Computed values

Q: What does DFT-r2SCAN give for HfNb$_{4}$Ta$_{2}$ (No. 139)?
A: The shear modulus G is 36 GPa and the Young's modulus (Y) is 99 GPa.

Q: What does r²SCAN+rVV10 give for Bi$_{4}$KTl$_{15}$ (No. 123)?
A: The shear modulus G is 9 GPa and the Young's modulus (Y) is 26 GPa.

Task: estimate the DFT-r2SCAN result for Nb3Mo2Tc3 (Pmmm).
Answer: shear modulus G 122 GPa and Young's modulus (Y) 316 GPa

Task: estimate the DFT-r2SCAN result for Ni5Si3 (Amm2).
Answer: shear modulus G 68 GPa and Young's modulus (Y) 181 GPa
Experimentally, Ni5Si3 (phase not stated) has a Young's modulus of 176.58 GPa.

Task: estimate the DFT-r2SCAN result for CoN$_{2}$W (No. 194).
Answer: shear modulus G 149 GPa and Young's modulus (Y) 382 GPa

Task: estimate the DFT-r2SCAN result for In$_{3}$STe$_{2}$ (No. 44).
Answer: shear modulus G 13 GPa and Young's modulus (Y) 36 GPa

Q: What does DFT-r2SCAN give for Ba$_{2}$CeO$_{6}$Pt (No. 225)?
A: The shear modulus G is 67 GPa and the Young's modulus (Y) is 176 GPa.

Task: estimate the DFT-r2SCAN result for Hg$_{2}$In$_{4}$MnSn$_{2}$ (No. 12).
Answer: shear modulus G 8 GPa and Young's modulus (Y) 22 GPa

Q: What does r²SCAN+rVV10 give for LiHgTaS4 (I-4)?
A: The shear modulus G is 12 GPa and the Young's modulus (Y) is 31 GPa.

Q: What does DFT-r2SCAN give for MoO$_{4}$Pb (No. 14)?
A: The shear modulus G is 24 GPa and the Young's modulus (Y) is 60 GPa.
Measurements on MoO4Pb (I41/a) find a shear modulus of 24 GPa and a Young's modulus of 66 GPa.

Task: estimate the r²SCAN+rVV10 result for Hg$_{2}$S$_{4}$Tl$_{2}$Zn (No. 15).
Answer: shear modulus G 13 GPa and Young's modulus (Y) 34 GPa

Q: What does DFT-r2SCAN give for AuKO$_{2}$ (No. 64)?
A: The shear modulus G is 23 GPa and the Young's modulus (Y) is 60 GPa.

Task: estimate the r²SCAN+rVV10 result for Te3Se (C2/m).
Answer: shear modulus G 9 GPa and Young's modulus (Y) 25 GPa

Task: estimate the r²SCAN+U result for Mo$_{3}$O$_{14}$V$_{2}$ (No. 1).
Answer: shear modulus G 44 GPa and Young's modulus (Y) 101 GPa

Q: What does DFT-r2SCAN give for Al2Ti5N3 (R-3m)?
A: The shear modulus G is 132 GPa and the Young's modulus (Y) is 320 GPa.

Q: What does r²SCAN+rVV10 give for ordered Cd$_{0.5}$Zn$_{0.5}$Sb$_{2}$ (No. 14)?
A: The shear modulus G is 20 GPa and the Young's modulus (Y) is 51 GPa.

Q: What does DFT-r2SCAN give for Al$_{2}$La$_{4}$MgO$_{12}$Si (No. 148)?
A: The shear modulus G is 90 GPa and the Young's modulus (Y) is 232 GPa.

Task: estimate the DFT-r2SCAN result for Al$_{6}$Ba$_{7}$O$_{18}$Sr$_{2}$ (No. 58).
Answer: shear modulus G 50 GPa and Young's modulus (Y) 128 GPa

Q: What does DFT-r2SCAN give for Pd2TiO6 (C2/m)?
A: The shear modulus G is 38 GPa and the Young's modulus (Y) is 102 GPa.

Q: What does r²SCAN+rVV10 give for S$_{3}$SbSc (No. 62)?
A: The shear modulus G is 18 GPa and the Young's modulus (Y) is 36 GPa.

Task: estimate the DFT-r2SCAN result for Gd$_{2}$O$_{7}$Te$_{2}$ (No. 227).
Answer: shear modulus G 72 GPa and Young's modulus (Y) 186 GPa

Task: estimate the DFT-PBEsol result for Hg3In6P5S4 (I-4m2).
Answer: shear modulus G 19 GPa and Young's modulus (Y) 50 GPa

Q: What does DFT-r2SCAN give for Ag$_{6}$Ca (No. 139)?
A: The shear modulus G is 24 GPa and the Young's modulus (Y) is 65 GPa.

Q: What does DFT-r2SCAN give for SiTe (R3m)?
A: The shear modulus G is 36 GPa and the Young's modulus (Y) is 82 GPa.

Task: estimate the DFT-r2SCAN result for O$_{6}$TaTlW (No. 46).
Answer: shear modulus G 53 GPa and Young's modulus (Y) 135 GPa

Q: What does r²SCAN+rVV10 give for As$_{8}$Cd$_{2}$Cl$_{12}$Hg$_{13}$ (No. 14)?
A: The shear modulus G is 15 GPa and the Young's modulus (Y) is 40 GPa.

Task: estimate the DFT-r2SCAN result for La$_{3}$Si$_{8}$Th (No. 191).
Answer: shear modulus G 30 GPa and Young's modulus (Y) 82 GPa

Task: estimate the r²SCAN+U result for K$_{2}$O$_{9}$Ti$_{4}$ (No. 12).
Answer: shear modulus G 38 GPa and Young's modulus (Y) 97 GPa

Q: What does r²SCAN+rVV10 give for Li4ZnP2 (I212121)?
A: The shear modulus G is 47 GPa and the Young's modulus (Y) is 108 GPa.

Task: estimate the r²SCAN+rVV10 result for As$_{2}$GaGeNa (No. 160).
Answer: shear modulus G 30 GPa and Young's modulus (Y) 74 GPa

Q: What does r²SCAN+rVV10 give for Ag$_{2}$GeHgS$_{2}$Te$_{2}$ (No. 5)?
A: The shear modulus G is 14 GPa and the Young's modulus (Y) is 37 GPa.

Q: What does r²SCAN+rVV10 give for LiVO3 (R3c)?
A: The shear modulus G is 51 GPa and the Young's modulus (Y) is 133 GPa.